Computed values

At the MACE-MPA-0 (machine-learned potential) level, the CHf5N4 (1 0 0) surface (C2/m, monoclinic) (4.6 Å thick film) shows a surface energy γ of 2.56 J m-2.
At the DFT (PBEsol) level, the HfO6V2 (1 1 0) surface (C2/m, monoclinic) (6.5 Å thick film) shows a surface energy γ of 0.59 J m-2.
According to r²SCAN+SOC, a (10-10)-oriented surface of TaAs (tantalum arsenide) (P6_3/mmc, hexagonal) (14.4 Å thick film) (remark: doubtful: it includes the strain energy of another functional's geometry) has a surface energy γ of 1.59 J m-2.
At the vdW-DF3-opt2 level, the (100) surface of Hf2Mo3Si4 (P21/c) (12.5 Å film) (remark: doubtful: it includes the strain energy of another functional's geometry) shows a surface energy γ of 2.21 J m-2.
According to HSE06 hybrid DFT, the Bi2CaSn2 (10-11) surface (R-3m, rhombohedral) (11.6 Å thick film) (remark: doubtful: it includes the strain energy of another functional's geometry) has a surface energy γ of 0.72 J m-2.
At the PET-OMAD-S (machine-learned potential) level, the (110) surface of Ta5Mo4Pt (P4/mmm) (6.8 Å film) shows a surface energy γ of 2.79 J m-2.
According to HSE06 hybrid DFT, the Au3GaInSb (0 0 1) surface (P2_1/m, monoclinic) (8.1 Å thick film) (remark: doubtful: it includes the strain energy of another functional's geometry) has a surface energy γ of 0.56 J m-2.
According to DFT (PBEsol), the Rh3Ta (10-10) surface (P6_3/mmc, hexagonal) (9.5 Å thick film) has a surface energy γ of 2.96 J m-2.
According to DFT (PBEsol), the CrRu2Zn (1 1 0) surface (P4/mmm, tetragonal) (8.1 Å thick film) has a surface energy γ of 2.55 J m-2.
At the PET-OMAD-S (machine-learned potential) level, the BaCuSi (11-20) surface (P-6m2, hexagonal) (10.3 Å thick film) shows a surface energy γ of 0.75 J m-2.
At the DFT (PBEsol) level, the Co5MnTi4 (1 1 0) surface (P4/mmm, tetragonal) (4.2 Å thick film) shows a surface energy γ of 2.13 J m-2.
According to HSE06 hybrid DFT, a (1 0 0)-oriented surface of U3O8 (triuranium octoxide) (Cmmm, orthorhombic) (10.4 Å thick film) (remark: doubtful: it includes the strain energy of another functional's geometry) has a surface energy γ of 0.58 J m-2.